Within RPBE on r²SCAN geometries, Na on W's site in amorphous W36Si14N50 (mean over sites) (remark: not checked against measurements; a learned potential made the glass; only 1 site gave a value; sites were chosen for an easy hop of the host's atom) is found to have a solute–vacancy binding energy for an adjacent W vacancy (positive = attraction) of 0.41 eV and a ΔQ relative to W self-diffusion (ΔEm − Eb, vacancy mechanism, Eb > 0 for attraction) of -0.85 eV. Within PBEsol on r²SCAN geometries, substitutional Bi on the W site in amorphous WSi2 (averaged over the different sites) (remark: not checked against measurements; a learned potential made the glass; some hops don't start from their lowest state; some hops differ from the host atom's; sites were chosen for an easy hop of the host's atom) is found to have a solute–vacancy binding energy for an adjacent W vacancy (positive = attraction) of 1.00 eV.